First-principles data

alpha-Si3N4 (P31c, #159), Sr substituting for Si, 6c site, 4-fold coordinated by nitrogen, average site–N distance 1.74 Å; HSE06 (remark: this charge state isn't settled); distance from the Sr atom to its nearest neighbour, N (charge +3): 2.46 Å; displacement of the Sr atom from the lattice site (charge +3): 2.08 Å; distance from the Sr atom to its nearest neighbour, N (charge 0): 2.39 Å; displacement of the Sr atom from the lattice site (charge 0): 2.19 Å; distance from the Sr atom to its nearest neighbour, N (charge -1): 2.40 Å; displacement of the Sr atom from the lattice site (charge -1): 2.20 Å